Calculations on intact adsorbed acetone on (101) surface of α-cristobalite SiO₂ with a single-silanol density of 4.9 nm⁻² (coverage 0.61 per nm²) with r2SCAN on r2SCAN+rVV10 geometries yield a change in vacuum level on adsorption (after minus before) of -0.57 eV.